monoclinic Sc6Se3Te2O (space group C2/m) by r2SCAN => mean atomic volume 20.7 Å3/atom